SrLaAsS (space group R3m) was studied in TM, where its calculated E_g (direct) equals 0.956 eV.

CuPt-ordered Ga0.5Al0.5As (at 0.5 GPa) was studied in vdW-DF3-opt2, where its calculated E_g (direct) equals 0.655 eV.

NaLiBe2P2 (space group P-3m1) (on the lattice of NaLiBe2As2) was studied in HSE12, where its calculated E_g (direct) equals 2.958 eV.

Within HSEsol, CoSbS4 (space group C2/m) is found to have a calculated E_g (direct) of 1.508 eV.

Y4InGaN6 (space group P2/m) (on the lattice of Sc4InGaN6) was studied in HSE, where its calculated E_g (direct) equals 1.967 eV.

Within r²SCAN, Cu2CdSiSSe3 (space group Cm) (+0.8% uniaxial strain along [100]) is found to have a calculated E_g (direct) of 0.882 eV.

Hf2TiGeC4 (space group P3m1) (on the lattice of Hf2TiSiC4) was studied in AM05, where its calculated E_g (direct) equals 1.005 eV.

chalcopyrite AgAlSe2 (space group I-42d) was studied in DSH, where its calculated E_g (direct) equals 2.876 eV. As measured, it has a band gap of 2.55 eV (chalcopyrite).

Sr6ZrSe8 (space group Fm-3m) was studied in HSE, where its calculated E_g (direct) equals 2.776 eV.

Within GGA-PBEsol, K2CdSnS4 (space group C2) (+0.8% uniaxial strain along [010]) is found to have a calculated E_g (direct) of 1.895 eV.

Within HSE, calcite-type sodium nitrate is found to have a calculated E_g (direct) of 5.383 eV.

ordered Cs0.5Rb0.5Br (space group R-3m) was studied in HSE, where its calculated E_g (direct) equals 5.448 eV.